| formula | symmetry | system | functional | remark | A_iso(⁶⁹Ga) [MHz] | Ga-69 dipolar hyperfine constant A_dip (A∥ = A_iso + 2A_dip) [MHz] |
|---|---|---|---|---|---|---|
| wurtzite gallium(III) nitride | - | substitutional P on the N site complexed with substitutional Cd on the Ga site, charge 0, spin 1/2, about Cs symmetry, nucleus: Ga with 4 N at 1.93 to 1.95 Å, 4.91 Å from the atom with the most spin, mean of 2 alike | DD-PBE0 on HSE06 geometries | the isotropic part lacks core polarization | 9.21 | 2.23 |
| cubic gallium(III) phosphide | - | substitutional Te on the P site complexed with substitutional Si on the Ga site, charge +1, spin 1/2, about C3v symmetry, nucleus: Ga with 4 P at 2.35 to 2.37 Å, 3.35 Å from the atom with the most spin, mean of 3 alike | DD-PBE0 on HSE06 geometries | this charge is never the stable one; the isotropic part lacks core polarization | 72.2 | 0.90 |
| β-Ga2O3 | C2/m | Hg on Ga's site, charge 0, spin 1/2, on the Ga site with 6 O at a mean 2.00 Å, about C1 symmetry, nucleus: Ga with 6 O at 1.92 to 2.10 Å, 3.19 Å from the atom with the most spin | r2SCAN on HSE06 geometries | the isotropic part lacks core polarization; in a test radical the isotropic part was over 25% off the all-electron value | -31.2 | -0.19 |
| alpha-aluminium oxide | - | O vacancy complexed with substitutional Ga on the Al site, charge -1, spin 1/2, about C1 symmetry, nucleus: Ga with 3 O at 1.99 to 2.21 Å, part of the defect and with the most spin | r2SCAN on HSE06 geometries | the isotropic part lacks core polarization; in a test radical the isotropic part was over 25% off the all-electron value | 681 | 116 |
| monoclinic zirconium oxide | P2₁/c, monoclinic | substitutional Ga on the Zr site complexed with substitutional Ga on the Zr site, charge -1, spin 1/2, about C1 symmetry, nucleus: Ga with 6 O at 1.93 to 2.07 Å, part of the defect, 1.98 Å from the atom with the most spin | r2SCAN on HSE06 geometries | this charge is never the stable one; the isotropic part lacks core polarization; in a test radical the isotropic part was over 25% off the all-electron value | -71.2 | -0.76 |